Calculated properties

compound & symmetry & case & functional & remark & result \\
\hline
near-interface Si dangling bond with two Si and one Ge back-bonds in the HfO$_{2}$/SiO$_{2}$/Si-strained Si$_{0.75}$Ge$_{0.25}$(001) stack & - & 0.4 Å into the Si0.75Ge0.25 from interface 1, the upper (001) face of Si0.75Ge0.25 against SiO2, total charge -1, reaction: Si-H → H in one of that atom's back bonds & HSE06 + transition-state theory with a kT/h prefactor & one path at one site in one model; the bonds that change differ from those named; this method missed its lab check & log10 of the reverse-reaction rate per second with zero-point vibrational energy correction, 125 °C 9.2; log10 of the reverse-reaction rate per second with zero-point vibrational energy correction, 400 °C 10.9 \\
otherwise clean Ge(001)-2×1 & - & reaction SnH2* → SnH* + H* (decomposition of an adsorbed fragment; the group's H moves to a surface Ge atom that is two bonds from its site) bridging the two atoms of one dimer (Ge and Ge), 2.56 nm² cell & HSE06-D3(BJ)//r²SCAN+rVV10 & not checked against measurements & reaction energy (negative = exothermic) -1.02 eV \\
amorphous multicomponent oxide with In, Ga and Zn cations in a mole ratio of 1:1:4 & - & O atom (neighbours Zn at 1.92 Å (which has 4 O), In at 2.10 Å (4 O), In at 2.14 Å (5 O), Zn at 2.27 Å (5 O)), pristine, quenched model 5, 1 eV broadening, energies calibrated against the measured ZnO peak & r²SCAN with a full core hole & such values missed their lab check; a learned potential made the glass & O K-edge absorption onset at a cross section of 0.25 Mb 531.88 eV; normalized first moment of the O K-edge XAS spectrum over 528–548 eV 538.40 eV; O K-edge XAS peak position (1st of 4 peaks) 533.1 eV; O K-edge absorption peak energy (2nd of 4 peaks) 535.6 eV; hν at O K-edge XAS peak 3 of 4 541.0 eV; X-ray absorption peak energy E$_{p}$ (O K edge, 4th of 4 peaks) 545.7 eV \\
water-induced B-N bond scission in the B(OH)$_{2}$-NHBH$_{2}$ model cluster for boron nitride, aqueous phase & - & associative mechanism in pure water, 3 extra explicit H2O, alternative to the lowest-energy path found & ωB97M-V/C-PCM//B3LYP-D4 & this method missed its lab check; a structure keeps a stray imaginary mode & Gibbs free energy barrier at 25 °C (largest rise from the reactants or any preceding minimum) 122.8 kJ mol⁻¹ \\
AlH3(N(CH3)3) adsorbed on Al/Sc-terminated Al3Sc(111) precovered with 3.0 (Cp) per nm² & - & 2.03 nm² of surface per periodic cell & rev-vdW-DF2 & this method missed its lab check on clean surfaces; the surface itself rearranges; may include a further rebuilding of the surface & adsorption energy ΔE$_{ads}$ (exothermic negative) -1.26 eV \\
amorphous multicomponent oxide with In, Ga and Zn cations in a mole ratio of 1:3:6 & - & Zn atom (bonded to 5 O; 3.63 Å from the defect) at an O vacancy holding one H (charge -1; as H on metal; the missing O was bonded to 1 Ga and 3 Zn; nearest metals Zn at 1.9 Å, Zn at 2.0 Å, Ga at 2.1 Å, Zn at 2.7 Å and Ga at 2.8 Å) & DFT-r2SCAN & not checked against measurements; a learned potential made the glass; metals trap two of the electrons, and in HSE06 such forms are almost never as stable as charge +1; without the cell's charged background, about 0.2 eV higher per unit of positive charge; with the core hole its sign may differ & initial-state chemical shift of the Zn 1s binding energy from its mean in the defect-free film -0.31 eV; defect-induced initial-state shift in the Zn 1s binding energy of the same atom -0.16 eV \\
fluorine-terminated rutile SnO$_{2}$(110) at 9.3 F nm⁻² & - & reaction Sn(tfac)* + F* + Htfac(g) → Sn(tfac)2* + HF(g) (tfac = trifluoroacetylacetonate) at a top Sn atom (originally bonded to 5 O and 1 F), simulation cell with a 1.29 nm² cross-section parallel to the surface & HSE06-D3(BJ)//r²SCAN+rVV10 & not checked against measurements; a state may be metastable; sensitive to the slab's thickness & ligand uptake energy (negative = exothermic) 2.10 eV \\
hexagonal La$_{2}$O$_{3}$(0001), initially bare, with 1.7 O per nm² each replaced by 2 Br & - & reaction O(surface) + 2 HBr(g) → 2 Br(surface) + H2O(g), simulation cell with a 1.20 nm² cross-section parallel to the surface & RPBE//r²SCAN+rVV10 & not checked against measurements & mean differential reaction energy over the range from zero to this coverage -1.91 eV; coverage-averaged reaction energy, 0.8 nm⁻² → this coverage -1.99 eV \\
Al$_{3}$V (vanadium trialuminide) & #139 & complex formed by an Al vacancy and an interstitial O atom (Vac$_{\mathrm{Al}}$–O$_{\mathrm{i}}$), vacancy on the 4d Al site of the D0₂₂ structure & DFT-r2SCAN & it's magnetic in only some functionals & defect relaxation volume (256-site supercell) 3.4 Å³; shortest defect–Al distance 1.87 Å; distance from the O defect atom to the center of the vacant site 1.97 Å \\
O vacancy near the interface of nitrided SiO2 on 4H-SiC(11-20) & - & within a-SiO$_{2}$, 0.6 Å beyond interface 1, first shell of 2 Si & TASK & one site in one model; the same calculation in HSE06 missed its lab check & effective correlation energy U_eff at charge state +1 -0.16 eV; effective correlation energy U_eff at charge state 0 5.05 eV \\
dissociation of adsorbed RuF5 into adsorbed RuF4 and F on CO-precovered Ru(0001) (7.9 CO per nm²) & - & in-plane cell area 1.02 nm² & harmonic transition-state theory on r²SCAN+rVV10//rev-vdW-DF2 & the same calculation in rev-vdW-DF2 missed its lab check on clean surfaces' barriers; may be too fast, as any rise to the separated fragments isn't counted & base-10 logarithm of the forward reaction rate constant in s⁻¹ at 200 °C 12.5; base-10 logarithm of the forward reaction rate constant in s⁻¹ at 300 °C 12.6; base-10 logarithm of the forward reaction rate constant in s⁻¹ at 400 °C 12.8; base-10 logarithm of the reaction probability per incident gas molecule at 300 °C, if not blocked by the layer 0.0 \\
reconstructed β-Si$_{3}$N$_{4}$(0001) surface, free of adsorbates & - & one impact of a neutral 50 eV Ar atom, 0° off-normal, 0 K slab, initial line of flight 1.78 Å from N (z = 0.8 Å) and 0.46 Å from Si (z = 1.9 Å), depth z positive into the slab from the outermost host atom & r²SCAN molecular dynamics & one trajectory, not a mean & kinetic energy of the target slab 217.5 fs into the simulation 13.61 eV; kinetic energy of the target slab 260.1 fs into the simulation 10.25 eV \\
clean Cu(110) & - & ordered monolayer of the thiol C18H38S (R-SH → RS* + ½ H2, R = octadecyl), grafting density 5.58 molecules/nm², 1 per simulation cell & optB88-vdW on rev-vdW-DF2 geometries & not checked against measurements; noisy by about 0.05 eV & work function of the unfunctionalized surface 4.77 eV \\
cristobalite-like germanium diselenide & #122 & substitutional C on the Se site (C$_{\mathrm{Se}}$) & DD-RSH-CAM & - & nearest-neighbor C-Se distance (charge state +2) 1.77 Å; C off-site displacement, q = +2 1.22 Å; nearest-neighbor C-Se distance (charge state +1) 1.87 Å; C off-site displacement, q = +1 1.08 Å \\
decomposition of surface-bound CH$_{3}$CH$_{2}$OH to surface-bound CH$_{2}$CH$_{2}$OH and H on Ir(111) with 2.9 coadsorbed CH$_{2}$CHCH$_{2}$ per nm² & - & 1.03 nm² of surface per periodic cell & harmonic transition-state theory on rev-vdW-DF2 & this method missed its lab check on clean surfaces' barriers; any barrier to entering the layer is left out & base-10 logarithm of the reaction probability per incident gas molecule at 300 °C, if not blocked by the layer -6.6 \\
wurtzite gallium nitride & #186 & complex formed by a N vacancy and substitutional Be on the Ga site (V$_{\mathrm{N}}$–Be$_{\mathrm{Ga}}$), charge 0, atom: N with 1 Be at 1.70 Å and 3 Ga at 1.95 to 1.97 Å, 1.7 Å from the defect & r²SCAN ΔSCF & such values missed their lab check & N 1s XPS chemical shift relative to the defect-free host -0.23 eV; initial-state component of the nitrogen 1s XPS chemical shift, referenced to the defect-free host -0.31 eV; final-state relaxation contribution to the N 1s BE shift from the perfect-lattice value 0.08 eV \\